Simulation summary

DFT (PBEsol) predicts that B on an interstitial site at the (131) twin boundary in C54-structured TiSi₂ (one solute atom per 0.73 nm², with a the shortest axis and c the longest) (remark: not checked against measurements) has a lowest segregation energy relative to an interstitial site in bulk TiSi₂ (negative = favored) of -0.28 eV.